Formula & Symmetry & Functional & Remark & Result \\
\hline
K$_{3}$AuS$_{3}$ & Immm & r2SCAN+rVV10 & - & calculated lowest direct bandgap 1.02 eV \\
CaPd$_{2}$Zn$_{3}$ & P6/mmm & DFT-PBEsol & - & crystal density 7.34 g/cm³; N(E$_{F}$) 0.41 per eV per atom \\
NaAu$_{3}$S$_{2}$ & R$\bar{3}$m & DFT-r2SCAN & - & electronic part of the relative permittivity (ε$_{el}$) 4.97; frequency of the lowest-lying optic mode at the zone centre 35 1/cm; highest zone-centre vibrational frequency including the LO shift 358 1/cm \\
Ba$_{2}$TiWS$_{6}$ & P$\bar{3}$m1 & r2SCAN+rVV10 & the magnetic order is undecided & maximum atomic magnetic moment μ$_{max}$ 0.29 μB; magnetic polarization J 0.02 T; magnitude of the spin polarization at the Fermi level 63 %; energy advantage of parallel spin alignment over the best alternative arrangement 0.0 meV per magnetic atom \\
Li$_{2}$BaGeS$_{4}$ & I$\bar{4}$2m & time-dependent r2SCAN & - & main peak position of the TDDFT energy-loss function 19.9 eV \\
Ca$_{3}$Zn$_{6}$Ga$_{5}$ & Immm & DFT-r2SCAN & - & formation enthalpy -0.38 eV per atom \\
CsNbB$_{2}$O$_{6}$ & Pmn2$_{1}$ & DFT-r2SCAN & - & highest piezoelectric charge constant in shear 13.5 pC/N; maximum thickness-shear mode (TSM) coupling k² 1.7 % \\
LiIn$_{2}$Sb & P4/mmm & DFT-r2SCAN & - & hyperbolic bandwidth 0.00 eV; CIELAB chroma C*$_{ab}$ 2; L* value 87; red–green coordinate a* 2; CIELAB b* 0.00; minimum plasma energy over polarizations 7.24 eV \\
Cs$_{2}$AuF & Pmmm & r2SCAN+rVV10 & - & formation enthalpy -1.60 eV per atom \\
LiIrPtGa & F$\bar{4}$3m & DFT-PBEsol & - & electrical resistivity due to phonon scattering at 300 K along the least resistive direction 2.94 μΩ cm; ratio of the resistivity along the least conductive direction to that along the most conductive 1.00; phonon-limited electrical resistivity at 77 K from the Ziman formula 0.52 μΩ cm; phonon-limited TCR at 300 K 0.36 % per K; Drude transport lifetime τ$_{tr}$ at T = 300 K 34.5 fs; plasma frequency (PBEsol) 6.95 eV \\
KLi$_{2}$BO$_{3}$ & Amm2 & DFT-PBEsol & - & electronic part of the relative permittivity (ε$_{el}$) 2.26; frequency of the lowest-lying optic mode at the zone centre 66 1/cm; highest zone-centre vibrational frequency including the LO shift 1333 1/cm; inverse effective dielectric constant (1/ε$_{∞}$ − 1/ε_0) 0.253 \\
Na$_{3}$BiO$_{3}$ & I$\bar{4}$3m & DFT-r2SCAN & - & magnetic moment 0.00 μB/atom \\
bismuth sulfide bromide & C2/m & DFT-r2SCAN & - & electronic part of the relative permittivity (ε$_{el}$) 7.16 \\
CuMgCl$_{3}$ & R$\bar{3}$c & DFT-r2SCAN & - & calculated lowest direct bandgap 2.86 eV \\
NaCaBN$_{2}$ & I4mm & DFT-r2SCAN & - & magnetic moment 0.00 μB/atom \\
Sc$_{3}$BC$_{2}$ & P4/mmm & DFT-r2SCAN & - & magnetic moment 0.00 μB/atom \\
PdPtSi & I$\bar{4}$m2 & r2SCAN+rVV10 & - & formation enthalpy -0.70 eV per atom \\
ThAsSe & P4/nmm & DFT-r2SCAN & - & crystal density 8.74 g/cm³; energy above the lowest-energy combination of other phases 13 meV atom⁻¹; E$_{coh}$ 5.42 eV per atom; N(E$_{F}$) 0.32 per eV per atom \\
Lu$_{2}$CI$_{2}$ & P$\bar{3}$m1 & r2SCAN+D4 with independent particles and r2SCAN+D4's gap & - & electronic contribution to the relative permittivity at the independent-particle level 8.38; spread of the absorption onset energy E$_{onset}$ between polarisations 0.21 eV \\
PrLuO$_{3}$ perovskite & - & DFT-r2SCAN & - & electronic part of the relative permittivity (ε$_{el}$) 4.32; frequency of the lowest-lying optic mode at the zone centre 69 1/cm; highest zone-centre vibrational frequency including the LO shift 639 1/cm; average frequency of the IR-active modes 143 1/cm \\
delta-tungsten carbide & - & DFT-PBEsol & - & λ × mean-squared phonon energy 515 meV²; Allen–Dynes logarithmic average frequency 41.9 meV \\
barium azide & P6$_{3}$/m & r2SCAN, from the optical spectrum & - & ħω_p (Drude) 0.87 eV \\
NaGe$_{2}$N$_{3}$ & Cmc2$_{1}$ & GW (G0W0 from r2SCAN) & - & calculated band gap 4.39 eV \\
Pd$_{3}$Tl$_{2}$S$_{2}$ & R$\bar{3}$m & r2SCAN with spin-orbit coupling & - & E$_{inv}$ (r2SCAN, negative for inverted bands) -0.55 eV \\